DFT results

| compound | space group | system | theory | remark | migration barrier in all three dimensions [eV] | solution energy at the highest saddle point, relative to bulk Ag [eV] | ΔE (true interstitial − most stable form, on a host atom's site) [eV] | Em for the direct interstitial mechanism, solute never residing on a host site [eV] |
|---|---|---|---|---|---|---|---|---|
| zirconium(III) nitride | Fm-3m | silver interstitial migration | RPBE on r2SCAN geometries | not checked against measurements | 1.39 | 11.30 | 0.91 | 0.48 |